Computed values

Within r2SCAN+SOC, Ge3Se2I2 (C2/m) is found to have a spin-splitting energy ΔE (VB) of 0.00 meV, a k-linear spin-splitting coefficient of the valence band of 0.00 eV Å, an energy separation of the spin-split conduction bands of 0.00 meV and a spin-splitting parameter α of the conduction band of 0.00 eV Å. Within r2SCAN+SOC, NaIn5Br6 (C2/m) is found to have a spin-splitting energy ΔE (VB) of 0.00 meV, a k-linear spin-splitting coefficient of the valence band of 0.00 eV Å, an energy separation of the spin-split conduction bands of 0.00 meV and a spin-splitting parameter α of the conduction band of 0.00 eV Å. Within r2SCAN+SOC, K2CeMgSe4 (P2/m) is found to have a spin-splitting energy ΔE (VB) of 0.00 meV, a k-linear spin-splitting coefficient of the valence band of 0.00 eV Å, an energy separation of the spin-split conduction bands of 0.00 meV and a spin-splitting parameter α of the conduction band of 0.00 eV Å. KC3O4N3 (C2/m) was studied in r2SCAN+SOC, where its spin-splitting energy ΔE (VB) equals 0.00 meV, its k-linear spin-splitting coefficient of the valence band equals 0.00 eV Å, its energy separation of the spin-split conduction bands equals 0.00 meV and its spin-splitting parameter α of the conduction band equals 0.00 eV Å. Within r2SCAN+SOC, AgC12N2H8Cl (C2) is found to have a spin-splitting energy ΔE (VB) of 0.00 meV, a k-linear spin-splitting coefficient of the valence band of 0.13 eV Å and an energy separation of the spin-split conduction bands of 0.00 meV. Within r2SCAN+SOC, KYTe2 (R-3m) is found to have a spin-splitting energy ΔE (VB) of 0.00 meV, a k-linear spin-splitting coefficient of the valence band of 0.00 eV Å, an energy separation of the spin-split conduction bands of 0.00 meV and a spin-splitting parameter α of the conduction band of 0.00 eV Å. Within r2SCAN+SOC, HgBr2 (P-3m1) is found to have a spin-splitting energy ΔE (VB) of 0.00 meV, a k-linear spin-splitting coefficient of the valence band of 0.00 eV Å, an energy separation of the spin-split conduction bands of 0.00 meV and a spin-splitting parameter α of the conduction band of 0.00 eV Å. C8H20Cl3NPd (C2/m) was studied in r2SCAN+SOC, where its spin-splitting energy ΔE (VB) equals 0.00 meV, its k-linear spin-splitting coefficient of the valence band equals 0.00 eV Å, its energy separation of the spin-split conduction bands equals 0.00 meV and its spin-splitting parameter α of the conduction band equals 0.00 eV Å. Within r2SCAN+SOC, C18H10FeN6Ni (Pnnm) is found to have a spin-splitting energy ΔE (VB) of 0.00 meV, a k-linear spin-splitting coefficient of the valence band of 0.00 eV Å, an energy separation of the spin-split conduction bands of 0.00 meV and a spin-splitting parameter α of the conduction band of 0.00 eV Å. Within r2SCAN+SOC, C10H10BrClN2OS (P-1) is found to have a spin-splitting energy ΔE (VB) of 0.00 meV, a k-linear spin-splitting coefficient of the valence band of 0.00 eV Å, an energy separation of the spin-split conduction bands of 0.00 meV and a spin-splitting parameter α of the conduction band of 0.00 eV Å. Na5H7S4O18 (P-1) was studied in r2SCAN+SOC, where its spin-splitting energy ΔE (VB) equals 0.00 meV, its k-linear spin-splitting coefficient of the valence band equals 0.00 eV Å, its energy separation of the spin-split conduction bands equals 0.00 meV and its spin-splitting parameter α of the conduction band equals 0.00 eV Å. K2B2S7 (C2/c) was studied in r2SCAN+SOC, where its spin-splitting energy ΔE (VB) equals 0.00 meV, its k-linear spin-splitting coefficient of the valence band equals 0.00 eV Å, its energy separation of the spin-split conduction bands equals 0.00 meV and its spin-splitting parameter α of the conduction band equals 0.00 eV Å.